First-principles data

Crystal	System	Functional	Remark	Result
a-In–Ga–Zn–O with cation ratio In:Ga:Zn = 1:2:1	In atom (neighbours O at 2.05, 2.09, 2.17, 2.17 and 2.28 Å; nearest metal In at 2.92 Å; 2.22 Å from the defect) at an O vacancy (charge +1; the missing O was bonded to 3 In; nearest metals In at 2.0 Å, In at 2.2 Å, In at 2.8 Å, Ga at 3.3 Å and Ga at 3.9 Å)	HSE06 on r²SCAN geometries	a learned potential made the glass; this form is never the stable one in HSE06	net s spin on the atom (in its PAW sphere) 0.041 electrons; net p spin on the atom (in its PAW sphere) 0.040 electrons; net d spin on the atom (in its PAW sphere) 0.012 electrons
pristine Ru(0001)	reaction HfCp2Cl2 → Hf(C5H5)2Cl* + Cl* (HfCp2Cl2 = dichlorobis(cyclopentadienyl)hafnium) at a full inhibitor layer of bis(dimethylamino)dimethylsilane (bound by SiMe2(NMe2)2 → SiC6H17N2* + ½ H2; 1.9 per nm²), 1.57 nm² periodic slab, gas held at 10 Pa	transition-state theory on rev-vdW-DF2//r²SCAN+rVV10	not checked against measurements; an unconfirmed saddle; its electronic state is in doubt; the inhibitors move aside, over an unknown barrier; with estimated vibrations	log10 of the rate constant of the reaction from the adsorbed state in s⁻¹ (250 °C) -0.2
5-layer stack of MoS2 in AbA BaB AcA CaC AcA stacking	sites labeled bottom to top, uppercase for anions and lowercase for cations	optB86b-vdW	not checked against measurements	valence band maximum relative to the vacuum above -5.532 eV; conduction band minimum relative to the vacuum above -4.562 eV
reaction Ti(N(CH3)2)2(NH)Cl* → Ti(N(CH3)2)2Cl* + NH* on N/Ti-terminated TiN(100)	-	rev-vdW-DF2	this method puts whole depositions too far uphill	reaction energy (each species adsorbed separately) 2.15 eV
in-layer C interstitial defect in free-standing ML 2H-WS2	-	HSE06	the same atoms are lower as another defect; one charge is never the lowest in HSE06 (negative U); such values missed their lab check	transition level above valence band (+2/+1) 0.35 eV; transition level below conduction band (+2/+1) 2.01 eV; transition level relative to the vacuum level (+2/+1) -5.76 eV; transition level above valence band (+1/0) -0.03 eV; transition level below conduction band (+1/0) 2.39 eV; transition level relative to the vacuum level (+1/0) -6.14 eV
lutetium-doped wurtzite GaN (16.7% of cation sites)	ε = -2% (biaxial), (0001) film, Ga40Lu8N48 SQS supercell, collective wurtzite-to-wurtzite inversion via the layered-hexagonal geometry	r²SCAN+rVV10	this method missed its lab check; real films switch at far lower fields	intrinsic coercive field from the path's steepest slope (forward) 46.2 MV/cm; intrinsic coercive field from the path's steepest slope (backward) 45.3 MV/cm
polar orthorhombic (Pca21) ZrO2 with Y on 12.5% of the cation sites and Ta on 12.5% of the cation sites	unstressed, one Zr24Y4Ta4O64 special quasi-random structure, single-domain, long axis labelled 1, positive 3 along the polarization relative to the fluorite parent phase	r²SCAN	not checked against measurements	piezoelectric constant e33 -1.82 C/m²; piezoelectric constant e31 -2.55 C/m²; piezoelectric constant e32 -2.05 C/m²; piezoelectric constant e15 -0.38 C/m²; piezoelectric constant e24 0.74 C/m²
reaction Ni(dmap)* → Ni(CH3N(CH3)CH2C(CH3)O)* + H* on Al/Ni-terminated NiAl(110)	dmap: 1-dimethylamino-2-propoxide	RPBE//rev-vdW-DF2	the barrier may be too low, as DFT didn't follow the whole path	activation barrier from the adsorbed reactant 1.16 eV